DFT results

1. interstitial O in amorphous In-Zn oxide (In:Zn = 1:1), at a site where it rests at charge 0 as a peroxide ion, with O bonded to Zn at 2.04 Å, In at 2.19 Å, In at 2.21 Å, and O bonded to Zn at 2.16 Å, In at 2.23 Å, Fermi level at the conduction band minimum, against ½O2: r²SCAN (remark: a learned potential made the glass; not checked against measurements, and a related check on crystals missed; one site in one model; in a larger cell the conduction band may take its electrons) formation energy (charge -2) -0.23 eV
2. gaseous GeH(OH)2, name: hydridodihydroxogermanium: ωB97X-D3(BJ) zero-point energy 0.929 eV, lowest harmonic wavenumber 191 cm-1, highest harmonic wavenumber 3899 cm-1